Computed values

We ran HSE on Al substituting for Hf near the a-HfO₂/a-InGaZn₄O₇ interface (within a-HfO₂, 1.0 Å beyond interface 1, first shell of 5 O) (remark: one site in one model; a metastable level; this method missed its lab check; includes rebonding) and found that its E − EV of amorphous InGaZn₄O₇ for the vertical 0 → -1 transition is 2.94 eV, its reorganisation energy released in charge state -1 after vertical charge transition from 0 is 1.91 eV and its offset ΔQ of the potential energy minima in the configuration coordinate diagram, 0/-1 is 8.5 amu^½ Å.
We ran r²SCAN on a Cd atom occupying a Ge lattice site (Cd_Ge) in tetragonal germania and found that its QTAIM charge of the Cd atom with the defect in the 0 charge state is 1.61 e and its QTAIM charge of the Cd atom with the defect in the -2 charge state is 1.39 e.
We ran ωB97X-D3(BJ) on the transition state of the gas-phase oxidative addition Rh(MeCp) + PH3 → RhH(MeCp)(PH2) (S = 1 pathway, step 2 of 2) and found that its P–H separation for the bond that undergoes scission in the reaction is 2.00 Å, its MBO of the P–H bond that breaks in the reaction is 0.31, its d(Rh–P) for the bond formed by the reaction is 2.21 Å, its Rh-P MBO (bond formed on reaction) is 0.99, its d(Rh–H) for the bond formed by the reaction is 1.59 Å and its Rh-H MBO (bond formed on reaction) is 0.65.
We ran HSE06 on r2SCAN geometries on interstitial C at the threading edge (a-type) dislocation in AlN (P63mc) (Burgers vector 1/3⟨11-20⟩, line along [0001], glide plane (1-100), core structure: 4 ring, one defect per 10.0 Å of line) (remark: not checked against measurements) and found that its most stable charge state at the dislocation core with the Fermi level at mid-gap is 0.00 e, its ground-state charge of the defect in bulk material away from the dislocation, EF at the middle of the band gap is 0.00 e, its ε(+2/+1) − E_VBM,bulk at the core is 2.59 eV, its ε(+1/0) − E_VBM,bulk at the core is 2.66 eV, its ε(0/-1) − E_VBM,bulk at the core is 2.85 eV and its ε(-1/-2) − E_VBM,bulk at the core is 3.56 eV.
When the band of the bend of CH bonded to two C and Hf (mixed with the C-C stretch of CH bonded to two C and Hf; the highest in wavenumber of 6 such; 2 modes per cell) at the reacting site after the step Si-H* + HfCp(NMe2)3 → Si-Hf(C5H5)(NMe2)2* + HNMe2 on Si(100)-(2×1), with one H on each dimer atom (1.2 nm² cell) is calculated with r2SCAN+rVV10 (remark: not checked against measurements; the product may have lower forms), the out-of-plane IR intensity per cell is 4.4 km/mol.
We ran rev-vdW-DF2 on the reaction SiH2Cl2* → SiHCl2* + H* on Si-terminated NbSi2(10-12) precovered with 13.7 Si per nm² (1.53 nm² cell) (remark: this method missed its lab check on clean surfaces' barriers; the layer has a lower arrangement that the search missed; the surface itself rearranges) and found that its ETS − EIS, with the adsorbed reactant as initial state is 0.59 eV and its transition-state energy relative to the gas-phase reactant is 0.14 eV.
When CoAl (Pm-3m) (under a constant hydrostatic pressure of 4 GPa, in tension along [100], other stresses relaxed, stress and strain counted from the hydrostatic state) is calculated with r²SCAN (remark: run without spin, though a magnetic state lies lower at the highest stress), the dilatation at 1% applied strain in tension is 0.4 %, the dilatation at 2.5% applied strain in tension is 1.1 %, the dilatation at 5% applied strain in tension is 2.0 %, the dilatation at 7.5% applied strain in tension is 2.9 %, the dilatation at 10% applied strain in tension is 3.7 % and the dilatation at 12.5% applied strain in tension is 4.6 %.
When the aqueous oxidation of the In-P bond of In(OH)2(H2O)-PH2 (a cluster model of InP) by H2O2 (1 further explicit water, etchant at 1 mol/L, multistep oxidation) is calculated with r2SCAN-D4/SMD//B3LYP-D4 (remark: this method missed its lab check; in ωB97M-V/SMD it lies below a neighboring minimum, so is no barrier from that side; includes the metal's uptake of water; the metal may hold too few waters), the Gibbs energy ΔG of transition state 3 (involving 2 hydrogen transfers) at 25 °C referenced to the reactants at infinite separation is -308.3 kJ/mol.
We ran HSE06 ΔSCF on r2SCAN geometries on an O atom (of a hydroxyl; neighbours Ga at 2.07 Å (which has 4 O), In at 2.20 Å (6 O), In at 2.26 Å (7 O); H at 0.979 Å; 0.98 Å from the defect) at interstitial H (charge -1; as a hydroxyl; nearest metals Ga at 2.6 Å, Ga at 2.6 Å, In at 2.6 Å, Ga at 2.6 Å and In at 2.7 Å) in amorphous In-Ga-Zn oxide (In:Ga:Zn = 3:2:1) (remark: a learned potential made the glass; it may ionize in a larger cell; metals trap two of the electrons, and in HSE06 such forms are almost never as stable as charge +1; without the cell's charged background, about 0.2 eV higher per unit of positive charge) and found that its O 1s core-level binding energy shift relative to the O average in the defect-free film is 1.09 eV.
We ran rev-vdW-DF2 on Al(CH₃)₃* on Al-terminated D0₂₃ (tI16) ZrAl₃(110) (remark: this method missed its lab check on binding energies; some starts fell apart, so it may be short-lived) and found that its harmonic ΔG_ads at 200 °C, 10 Pa is 0.18 eV, its harmonic ΔG_ads at 300 °C, 10 Pa is 0.46 eV and its harmonic ΔG_ads at 400 °C, 10 Pa is 0.74 eV.
When a substrate-free layer, 0.63 nm thick, parallel to the (110) plane of PtAl₂ (platinum dialuminide) (#225) (number of atomic layers: 3, T: 300 K, transport axis: [001]) is calculated with PBEsol + non-self-consistent spin-orbit coupling on rescaled r2SCAN geometries (remark: not checked against measurements), the ballistic Landauer conductance per unit width at μ − EF = -0.2 eV is 5.05 G₀/nm, the ballistic Landauer conductance per unit width at μ − EF = -0.1 eV is 5.46 G₀/nm, the ballistic Landauer conductance per unit width at μ − EF = +0.1 eV is 4.96 G₀/nm and the ballistic Landauer conductance per unit width at μ − EF = +0.2 eV is 4.39 G₀/nm.
We ran one-shot HSE06 on r2SCAN+rVV10 orbitals and geometries on an isolated slab with 4 metal-atom layers built from bulk ferroelectric Pca21 ZrO₂ in the (010) orientation (polar axis along c, 2 H₂O adsorbed on each surface per 27 Å² cell) (remark: the same calculation in r2SCAN+rVV10 missed its lab check; the bare film is only metastable; it may have no barrier to the lower form; only metastable) and found that its adsorption energy per H₂O relative to the bare film (negative if favorable) is -1.493 eV.
When a Tc-on-Hf substitution in monoclinic hafnium oxide (P21/c, No. 14) (charge +1, spin 1, about C1 symmetry, nucleus: Hf with 7 O at 2.03 to 2.24 Å, 3.41 Å from the atom with the most spin) is calculated with PBEsol on HSE06 geometries (remark: hardly checked against measurements for such a metal; the isotropic part lacks core polarization), the isotropic hyperfine coupling constant of ¹⁷⁷Hf is 9.74 MHz and the dipolar ¹⁷⁷Hf hyperfine coupling constant T (A∥ = a_iso + 2T) is 0.76 MHz.
When the reaction O-InMe2* + O3 → O-InMe(OOOMe)* (oxidant's insertion; following O-H* + InMe3 → O-InMe2* + CH4; the grafted In is bonded to one O and one OH of the surface) on bixbyite In₂O₃(111) ALD starting surface with 3.4 bridging hydroxyls (OH) per nm² (surface supercell of 1.78 nm²) is calculated with ωB97M-V//r2SCAN+rVV10 (remark: not checked against measurements), the reaction energy relative to the separated reactants is -3.28 eV.
When an O atom (bonded to 1 In and 2 Ga; 3.61 Å from the defect) at interstitial H (charge -1; as a hydroxyl; nearest metals Ga at 2.5 Å, In at 2.6 Å, In at 2.7 Å, In at 3.0 Å and In at 3.2 Å) in amorphous In-Ga-Zn oxide (In:Ga:Zn = 2:3:1) is calculated with r²SCAN (remark: such values missed their lab check; a learned potential made the glass; it may ionize in a larger cell; metals trap two of the electrons, and in HSE06 such forms are almost never as stable as charge +1), the C_Q(¹⁷O) is 5.71 MHz and the asymmetry ηQ of the quadrupole coupling tensor is 0.19.
When the reaction Si-N + HCl → Si-Cl + H-N of one molecule with one Si-N bond in glassy Si₄O₅N₂ (one typical site, r(Si–N) = 1.71 Å, CN of attacked Si = 1 O + 3 N, CN of leaving N = 3 Si, θ(Si–N–Si) = 113°, 119° from the reacting bond) is calculated with r2SCAN+rVV10 (remark: barely checked against measurements; a learned potential made the glass; probably about 0.2 eV too low, to judge by coupled cluster on molecules; the highest of 2 saddles; the attacked bond doesn't fully break), the energy of the activated complex relative to the free gas and the bare glass is 1.35 eV and the reaction barrier measured from the molecule's most stable state beside the bond is 1.28 eV.